We ran r²SCAN+rVV10, harmonic on Ba3Zn2Sb4 in C2/m and found that its single-axis r.m.s. atomic displacement √⟨u²⟩ of Zn at T = 298 K (r2SCAN meta-GGA) is 0.121 Å.

We ran r²SCAN+rVV10, harmonic on La4ZnTe3 in Pm-3m (element: Zn) and found that its single-axis r.m.s. atomic displacement √⟨u²⟩ of Zn at T = 298 K (r2SCAN meta-GGA) is 0.119 Å.

We ran r²SCAN+rVV10, harmonic on Sc3Ag4Zn2 intermetallic in Cccm and found that its single-axis r.m.s. atomic displacement √⟨u²⟩ of Zn at T = 298 K (r2SCAN meta-GGA) is 0.120 Å.